Calculated properties

HSE06@PBE gives SnGeSi2O8 in P1 (+2.4% biaxial strain parallel to (001), zero out-of-plane strain) a calculated smallest direct gap of 5.061 eV.

PET-OMat-S (machine-learned potential) predicts that Sc2GaN3 in Immm (ε_[100] = +3.6%, uniaxial) has an energy relative to the unstrained cell of 14.90 meV/atom and a uniaxial stress, positive in tension of 11.72 GPa.

GGA-PBE gives GaAlInP3 in P3m1 a calculated band gap of 1.14 eV.

DFT-LDA gives V6AuSi in Pm-3 (remark: doubtful: it includes the strain energy of another functional's geometry) an energy of formation of -0.25 eV/atom.

GGA-PBEsol predicts that CdZnTe2 in P3m1 has a hole mass (harmonic mean over directions) of 0.181 m_e.

GFN1-xTB (tight binding) predicts that WS2 in P63/mmc (+1.5% [11-20]/[0001] shear strain) (remark: doubtful) has a mean electron mass of 0.85 m_e.

SevenNet-l3i5 (machine-learned potential) predicts that Hg4ZnSeTe4 in I-4 (remark: without LO-TO splitting) has a top optical phonon of 162 cm-1.

GGA-PBEsol gives rocksalt TiN a bulk modulus of 297 GPa. Experimentally, it has a bulk modulus of 318 GPa (rock-salt).